Within r²SCAN, a vanadium-on-Si substitution in orthorhombic ZnSiN2 (Pna2_1) (1 in every 8 substituted) is found to have a net spin moment of the cell of 1 μB and a largest spin moment on one atom of 0.818 μB. Within GGA-PBEsol, CrRh3 (Pm-3m) is found to have a net spin moment of the cell of 4.573 μB and a largest spin moment on one atom of 1.679 μB. The point defect Mg_Ga in InGaAl2O6 (R3m) (1 in every 4 substituted) was studied in r2SCAN+rVV10, where its net spin moment of the cell equals 0.994 μB and its largest spin moment on one atom equals 0.456 μB. A neutral Li vacancy in K3LiIrO4 (C2/c) (36-atom cell) was studied in BEEF-vdW, where its net spin moment of the cell equals 7 μB and its largest spin moment on one atom equals 1.325 μB. The point defect Cr_Cd in cubic CdS (F-43m) (1 in every 16 substituted) was studied in GGA-PBEsol, where its net spin moment of the cell equals 3.926 μB and its largest spin moment on one atom equals 3.228 μB. The point defect Mn_Cr in Cr2Ag2SbS6 (C2/m) (1 in every 6 substituted) was studied in r²SCAN, where its net spin moment of the cell equals 16 μB and its largest spin moment on one atom equals 3.691 μB. The point defect In_Mn (next to 4 Br and 2 S) in MnBiS2Br (C2/m) (1 in every 6 substituted) was studied in GGA-PBEsol (remark: not the ground state), where its net spin moment of the cell equals 24 μB and its largest spin moment on one atom equals 4.325 μB. Within r²SCAN, the point defect Sn_Se in wurtzite MgSe (1 in every 24 substituted) is found to have a net spin moment of the cell of 2 μB and a largest spin moment on one atom of 0.584 μB. Within mBJ, the point defect Sn_Sb in CsLi2Sb (Pmmn) (1 in every 8 substituted) is found to have a net spin moment of the cell of 1 μB and a largest spin moment on one atom of 0.365 μB. The point defect Zn_Li (site 3 of 3) in Li2NbO3 (C2/m) (1 in every 12 substituted) was studied in r²SCAN, where its net spin moment of the cell equals 1 μB and its largest spin moment on one atom equals 0.248 μB. Within BEEF-vdW, N substituting for Se (site 4 of 7) in TiSn3SSe7 (P3m1) (1 in 28) is found to have a net spin moment of the cell of 0.933 μB and a largest spin moment on one atom of 0.545 μB. Within r2SCAN+D4, the point defect Cu_Cd in Cs2CdS2 (Ibam) (1 in every 6 substituted) is found to have a net spin moment of the cell of 1 μB and a largest spin moment on one atom of 0.423 μB. The point defect Mn_Si in Cu2HgSiS4 (Pmn2_1) (1 in every 4 substituted) was studied in r²SCAN, where its net spin moment of the cell equals 3 μB and its largest spin moment on one atom equals 3.715 μB. Within MS1, the neutral point defect H_i in La2NiZnO6 (C2/m) (calculated in a cell of 40 atoms) is found to have a net spin moment of the cell of 0.999 μB and a largest spin moment on one atom of 0.830 μB. Within r²SCAN, the point defect Fe_Bi in La2BiO2 (I4/mmm) (x_Fe = 20%) is found to have a net spin moment of the cell of 2.268 μB and a largest spin moment on one atom of 3.317 μB. Within HLE16, the neutral point defect Mn_i in Rb2Mn3Se4 (Ibam) (calculated in a cell of 36 atoms) (remark: not the ground state) is found to have a net spin moment of the cell of 63 μB and a largest spin moment on one atom of 4.558 μB. The point defect Cd_Al in ScIn2Al2N5 (Imm2) (1 in every 10 substituted) was studied in r2SCAN+rVV10, where its net spin moment of the cell equals 1 μB and its largest spin moment on one atom equals 0.455 μB. Within AK13, a neutral Hg interstitial in HgRhF6 (R-3) (32-atom cell) is found to have a net spin moment of the cell of 1.999 μB and a largest spin moment on one atom of 0.438 μB. Within GGA-PBEsol, the point defect Al_Sn in Ag2MnSnS4 (I-4) (1 in every 4 substituted) (remark: doubtful) is found to have a net spin moment of the cell of 0.001 μB and a largest spin moment on one atom of 3.847 μB. Within TASK, the point defect Sc_Sr in SrO2 (Cmcm) (1 in every 16 substituted) is found to have a net spin moment of the cell of 1 μB and a largest spin moment on one atom of 0.603 μB. The point defect H_O (3-fold site) in B2O3-II (1 in every 18 substituted) was studied in r2SCAN+D3(BJ)-ATM, where its net spin moment of the cell equals 1 μB and its largest spin moment on one atom equals 0.096 μB. The point defect Bi_Sn in orthorhombic SrSnO3 (Pnma) (1 in every 8 substituted) was studied in r²SCAN, where its net spin moment of the cell equals 0.980 μB and its largest spin moment on one atom equals 0.154 μB. Within r²SCAN, the neutral point defect v_O (next to 5 Mg and 1 Zn) in Mg6VZnO8 (P4/mmm) (calculated in a cell of 32 atoms) is found to have a net spin moment of the cell of 6 μB and a largest spin moment on one atom of 2.358 μB. The point defect Br_Se (site 1 of 6) in a sheet of WMo4S4Se6 (1 in every 12 substituted) was studied in HSE06 (remark: doubtful), where its net spin moment of the cell equals 1 μB and its largest spin moment on one atom equals 0.362 μB.